Computed values

According to r²SCAN+rVV10, the reaction F(g) → F(surface) on initially bare Ge(100), with buckled dimers (p(2×2)), after adsorbing 9.4 F per nm² (1.28 nm² cell) (remark: this method missed its lab check on metals; a rebuilt layer, which a real surface needn't reach) has a mean reaction energy (from zero up to this coverage) of -4.52 eV.
At the PBE0-D3(BJ) level, the gas-phase reaction Pb(OH)2 → Pb(OH) + OH shows a Pb-O distance to the leaving ligand in the reactant of 2.091 Å, a total Wiberg-Mayer bond order to the leaving ligand of 0.83, a relaxed force constant of the bond that breaks of 248 N/m, a Bader charge on the leaving ligand in the reactant of -0.64 e and an electronic dissociation energy to unrelaxed fragments of 370 kJ/mol.
According to HSE06, the divacancy (V_Si–V_Si) in diamond cubic Si (charge -1, spin 1/2, about Cs symmetry, nucleus: Si with 3 Si at 2.37 to 2.44 Å, 4.36 Å from the atom with the most spin, mean of 2 alike) (remark: the ground state is unsure; may not be the lowest state of this charge; may be spin-contaminated; not the lowest state that a search found; the isotropic part lacks core polarization) has a principal ²⁹Si hyperfine value (smallest in size) of -91.5 MHz, a principal ²⁹Si hyperfine value (middle in size) of -95.3 MHz and a principal ²⁹Si hyperfine value (largest in size) of -106 MHz.
According to r²SCAN+rVV10//rev-vdW-DF2, the surface reaction CHCHCHC_ads → CHCHC_ads + CH_ads over Ir(111) (remark: the same calculation in rev-vdW-DF2 missed its lab check) has an activation barrier from the adsorbed reactant of 0.92 eV.
According to r²SCAN ΔSCF on HSE06 geometries, a Ge atom (bonded to 4 Ge at 2.46 to 2.50 Å; 1.8 Å into the Ge from the interface) in a stack of Al2O3/Ge(001) (remark: atoms' shifts narrowly missed their lab check; one small model of the interface) has a core-level Ge 2p binding-energy shift (relative to the mean line inside the Ge) of -0.08 eV.
According to r²SCAN+rVV10, an unsupported 6-cation-layer HfO2 (010) slab cleaved from the monoclinic P21/c phase (1 HF(ads) per side per cell, cell area 26 Å²) (remark: not checked against measurements) has a spacing between cation layers 1 and 2 (counted from the surface, mean of both faces) of 2.593 Å, a spacing between cation layers 2 and 3 (counted from the surface, mean of both faces) of 2.599 Å and a spacing between cation layers 3 and 4 (counted from the surface, mean of both faces) of 2.588 Å.
At the LDA level, perovskite-phase CaTiO3 with La occupying 2 of the Ca sites and Sc occupying 2 of the Ti sites in 8 formula units (stress-free P1 structure, one SQS configuration, axes of the pseudocubic cell with a ≤ b ≤ c) (remark: not checked against measurements; the perovskite cell's tilts and polarity may come from its cation order) shows a mean bond angle at the anions that join octahedra of 152.3 degrees and a largest deviation of a cell angle from 90° of 0.9 degrees.
According to RPBE//rev-vdW-DF2, the reaction Ti(CH3)Cl3* → TiCl3* + CH3* on Si-terminated C49-TiSi2(021) (axes a < c < b) (remark: DFT didn't follow the whole path) has an energy of the transition state relative to the gas-phase reactant of 1.23 eV.
According to r2SCAN, ZnO [P63mc] (wurtzite, (11-20)[0001] shear, all other stress components relaxed) has a strain energy (at 21% shear strain) of 62.2 meV/atom and a strain energy (at 24.5% shear strain) of 84.2 meV/atom.
At the harmonic transition-state theory on optB88-vdW//rev-vdW-DF2 level, conversion of the ring species cyclo[CCCH2CHCHCCHCH]* to cyclo[CCCH2CHCCCHCH]* with release of H* onto Al/Ir-terminated IrAl(110) (remark: the same calculation in rev-vdW-DF2 missed its lab check on barriers) shows a log10 of the forward rate constant in s⁻¹ (200 °C) of 2.8, a log10 of the forward rate constant in s⁻¹ (300 °C) of 4.7, a log10 of the forward rate constant in s⁻¹ (400 °C) of 6.0 and a log10 of the backward rate constant in s⁻¹ (300 °C, per site at unit coverages) of 1.3.
According to ωB97M-V//r²SCAN+rVV10 with a CCSD(T) cluster correction, the reaction GeH2(g) + H* → GeH3* (insertion in a surface bond) at a surface Ge atom next to Ge on Si(001)-(2×1):H (slab model with a 2.36 nm² lateral cell) (remark: not checked against measurements) has an adsorption energy before reaction (negative if bound) of -0.90 eV and a reaction energy (from the separated reactants to the product) of -2.23 eV.
According to HSE06 ΔSCF on r²SCAN+rVV10 geometries, an O atom (in C2F3O2; bonded to C, and to Si of the surface) of reacted CF3COOH (split into C2F3O2 (on Si) and H (on O)) on dried amorphous SiO2, with strained, exposed Si and 1.4 free OH per nm² (coverage 0.69 per nm²) (remark: not checked against measurements; one small patch, and a learned potential made the glass; the surface is metastable, as it has a lower form; other products may be lower) has a core-level O 1s binding-energy shift (relative to O bonded to C in gaseous CF3COOH) of 0.32 eV.
At the LAK on r²SCAN geometries level, a Zn atom (bonded to 3 O; to 4 O without the defect; 1.66 Å from the defect) at an O vacancy (charge 0; the missing O was bonded to 1 Ga and 3 Zn; nearest metals Zn at 1.7 Å, Zn at 1.8 Å, Ga at 1.8 Å, Zn at 2.6 Å and In at 3.4 Å) in InGaZnO4 in the amorphous phase (remark: such values missed their lab check; a learned potential made the glass) shows a quadrupole coupling C_Q of ⁶⁷Zn of 17.0 MHz.
At the r²SCAN+rVV10 level, perovskite SrTiO3 with 1 Sr vacancy and 1 O vacancy in 4 formula units (lowest arrangement found, stress-free, space group P1, pseudocubic axes a ≤ b ≤ c) (remark: not checked against measurements) shows a lattice constant a of 3.795 Å, a lattice constant b of 3.949 Å, a lattice constant c of 3.952 Å, a volume per formula unit of 59.22 Å³, a mean bond angle at the anions that join octahedra of 159.9 degrees and a largest deviation of a cell angle from 90° of 0.3 degrees.
At the PBEsol on r²SCAN geometries level, an extra V atom in amorphous SiO2 (charge +1, mean over cells) (remark: the same calculation in r2SCAN missed its lab check; a learned potential made the glass) shows a barrier to migrate 10 Å from its lowest site of 0.92 eV.
At the ωB97M-V without VV10//ωB97X-D3(BJ) level, gaseous HfCp2Cl2 (name: dichlorobis(cyclopentadienyl)hafnium) shows a dipole moment of 4.63 D.
According to harmonic transition-state theory on rev-vdW-DF2, the elementary step cyclo[CH(O)CH2CH2CHCHCH2CH2CH]* + O* -> cyclo[CCH2CH2CH(O)CHCH2CH2CH]* + OH* on the Rh(211) surface (remark: this method missed its lab check on barriers) has a log10 of the forward rate constant in s⁻¹ (200 °C, per site at unit coverages) of 1.1, a log10 of the forward rate constant in s⁻¹ (300 °C, per site at unit coverages) of 3.2, a log10 of the forward rate constant in s⁻¹ (400 °C, per site at unit coverages) of 4.7 and a log10 of the backward rate constant in s⁻¹ (300 °C, per site at unit coverages) of 0.1.
According to LAK, IrSn4 [I41/acd] (r2SCAN structure) has a product ρλ of resistivity and mean free path (constant mean free path, along a) of 20.6 ×10⁻¹⁶ Ω m², a product ρλ of resistivity and mean free path (constant mean free path, along c) of 31.4 ×10⁻¹⁶ Ω m² and a product ρλ of resistivity and mean free path (constant mean free path, from the conductivity's mean over directions) of 23.2 ×10⁻¹⁶ Ω m².
According to HSE06, a substitutional Cu impurity at the Mo site (Cu_Mo) in 3R-MoS2 [R3m] has a distance from the Cu atom to its nearest neighbour, S (charge 0) of 2.30 Å, a displacement of the Cu atom from the lattice site (charge 0) of 0.41 Å, a distance from the Cu atom to its nearest neighbour, S (charge -1) of 2.29 Å, a displacement of the Cu atom from the lattice site (charge -1) of 0.42 Å, a distance from the Cu atom to its nearest neighbour, S (charge -2) of 2.28 Å and a displacement of the Cu atom from the lattice site (charge -2) of 0.55 Å.
According to PBE0-D3(BJ)//ωB97X-D3(BJ), gaseous SiCpH (name: (cyclopentadienyl)hydridosilicon) (remark: not checked against measurements) has a vertical ionization energy of 8.19 eV, an adiabatic ionization energy of 7.27 eV, a vertical electron affinity of 0.23 eV, an adiabatic electron affinity (the anion is rearranged) of 0.58 eV and an anion vertical detachment energy (the anion is rearranged) of 1.25 eV.
At the r²SCAN+rVV10 level, layered hexagonal (held flat) GaN with Y on 16.7% of the cation sites (clamped to the wurtzite phase's (0001) plane at -3% biaxial strain, one quasi-random Ga40Y8N48 cell) shows a mean Bader charge of Ga of 1.61 e, a mean Bader charge of Y of 2.03 e and a mean Bader charge of N of -1.68 e.
According to ωB97M-V//ωB97X-D3(BJ), the gas-phase dissociative electron attachment e⁻ + SbCl → Sb + Cl⁻ (remark: not checked against measurements) has a thermochemical threshold energy at 0 K of -0.43 eV.
At the ωB97M(2)//PBE0-D3(BJ) level, the gas-phase reaction [MnBr2]2 → 2 MnBr2 (remark: not checked against measurements; a ground state's spin is unsure) shows a dissociation enthalpy at 298 K of 147.8 kJ/mol.
According to PBEsol on HSE06 geometries, Ga on the N site (Ga_N) in wurtzite GaN [P63mc] (charge 0, spin 1, about C3v symmetry, nucleus: Ga with 4 N at 1.95 to 1.96 Å, 3.73 Å from the atom with the most spin, mean of 3 alike) (remark: the isotropic part lacks core polarization) has an isotropic ⁶⁹Ga hyperfine coupling a of -9.37 MHz and an axial ⁶⁹Ga hyperfine coupling b (A∥ = a + 2b) of 0.27 MHz.
According to r²SCAN+rVV10, SiH4* on rutile GeO2(110) fluorinated with 5.6 on-top and 5.6 bridging F per nm² (non-dissociative adsorption, θ = 0.93 nm⁻²) has a shortest nonbonded distance from adsorbate Si to surface F of 3.09 Å and a largest change in Si-H bond length on adsorption of 0.003 Å.
According to PBEsol on HSE06 geometries, a defect pair of a substitutional F impurity at the O site and a H interstitial defect (F_O–H_i) in HfZrO4 [Pc] (polar orthorhombic phase, Hf and Zr in alternate (001) planes, charge -1, spin 1/2, on the O site with 1 Hf and 2 Zr at a mean 2.11 Å, about C1 symmetry, nucleus: Zr with 1 H at 2.04 Å, 6 O at 2.06 to 2.55 Å and 1 F at 2.50 Å, 3.51 Å from the atom with the most spin) (remark: hardly checked against measurements for such a metal; this charge is never the stable one; the orbital term is left out, and may be large; the isotropic part lacks core polarization) has an axial ⁹¹Zr hyperfine coupling b (A∥ = a + 2b) of -8.49 MHz.
At the PBE0-D3(BJ)//ωB97X-D3(BJ) level, the InH + H⁺ + 2e⁻ channel in the electron ionization of gas-phase InH2 (remark: not checked against measurements) shows a thermochemical threshold energy at 0 K of 15.06 eV.
At the HSE06 (partly with r²SCAN force constants) + T-matrix and Boltzmann transport level, a substitutional Mn impurity at the Al site (Mn_Al) in 2H-AlN (1 × 10^20 defects per cm^3, each with charge +2 and 2 unpaired electrons, no scattering by free carriers, mean over crystal directions) (remark: the same calculation in r2SCAN missed its lab check on dopants that give free carriers; the defect's scattering is probably a little low; leaves out scattering by the defect's spin or reorientation) shows a lattice thermal conductivity at 300 K (free paths limited by boundaries to 20 nm) of 28.4 W/(m K), a lattice thermal conductivity at 300 K (free paths limited by boundaries to 100 nm) of 60.5 W/(m K) and a lattice thermal conductivity at 300 K (free paths limited by boundaries to 1000 nm) of 114 W/(m K).
According to LAK on r²SCAN geometries, an O atom (bonded to 2 In, 1 Ga and 1 Zn; 3.80 Å from the defect) at interstitial H (charge -1; as H on metal; nearest metals In at 1.7 Å, In at 2.1 Å, In at 3.1 Å, In at 3.5 Å and Ga at 4.0 Å) in amorphous mixed oxide of indium, gallium and zinc in the atomic proportions 3:1:1 (remark: such values missed their lab check; a learned potential made the glass; usually not the lowest form at this charge; includes a lasting rearrangement of the glass) has a quadrupole coupling C_Q of ¹⁷O of -2.43 MHz.
At the r²SCAN+rVV10//rev-vdW-DF2 level, W(C6H6)2 adspecies on the Si termination of tetragonal WSi2(112) (remark: the same calculation in rev-vdW-DF2 missed its lab check) shows an adsorption energy (negative if bound) of -1.42 eV and a formation energy (against W(s), CH4(g) and H2(g)) of 15.73 eV.
According to r²SCAN+rVV10, wurtzite AlN with 16.7% In on the cation sublattice ((0001) epitaxial film, biaxial strain of -2%, alloy modelled by one Al40In8N48 SQS, spatially uniform P reversal passing through hexagonal BN-like layers) (remark: not checked against measurements) has a switching barrier of 663.6 meV per formula unit, an energy of the reversed state relative to the start, with the dopants left in place of 0.4 meV per formula unit and a spontaneous polarization (half the charge switched along c) of 139.9 μC/cm².
According to G₀W₀@r²SCAN + r²SCAN+rVV10 relaxation energies, interstitial Zn in 2H-MoSe2 [P63/mmc] (remark: a lower state may be missing; not converged with the cell's size; not checked against measurements) has a transition level above valence band (+2/+1) of 0.38 eV and a transition level above valence band (+1/0) of 0.69 eV.